rev-vdW-DF2 run on Ti6PtSn in Pm-3, gold incorporated on the platinum sublattice, 1/4 substitution (remark: doubtful: it includes the strain energy of another functional's geometry) finished: substitution energy = 0.9 eV
TM run on Ti2VCN2 in I4/mmm finished: calculated bandgap energy = 0.0 eV
vdW-DF2 run on Zr5MoRh4 in P4/mmm, (110) facet, 4.7 Å thin film (remark: doubtful) finished: density of states N(E) averaged over approximately EF ± 0.2 eV = 0.934 states/eV per atom
PBEsol run on NaBTiO4 in I-4 (remark: without LO-TO splitting) finished: ω_max(Γ) = 963 cm-1
HSE12 run on Sr2SbBr in R-3m, (11-20) surface, 9.5 Å film (remark: doubtful: it includes the strain energy of another functional's geometry) finished: specific surface energy = 0.6 J m-2
r2SCAN run on CoPd, (10-10)-oriented film, approximately 9 Å thick, {211} in cubic notation, with platinum replacing the outermost palladium finished: total magnetic moment per atom = 1.1 μ_B/atom
WC run on Ba3Cu2O5 in Immm, (010) facet, 6.1 Å thin film finished: E_vac − E_VBM = 2.9 eV
SCAN+rVV10 run on Cd5Hg2Se7 in P1, neutral Hg interstitial, 28-atom cell, from the pure elements (remark: doubtful: it includes the strain energy of another functional's geometry) finished: defect formation energy = 1.9 eV
PBEsol+SOC run on CrCo5 in C2/m, (100) surface, 3.7 Å film (remark: doubtful) finished: work function Φ = 4.6 eV
HSE06 run on Ru2O5 in C2/c, phosphorus incorporated on the oxygen sublattice (site 2 of 3), 1/20 substitution (remark: doubtful: it includes the strain energy of another functional's geometry) finished: substitution energy = -2.0 eV
HISS run on MgZrO3 in R-3, (10-11) surface, 8.8 Å film finished: calculated bandgap energy = 6.1 eV
r²SCAN+D3(BJ) run on Y4CSn2 in I4/mmm, neutral vacancy on the carbon sublattice, 35-atom supercell, elemental reference states finished: defect formation energy = 1.8 eV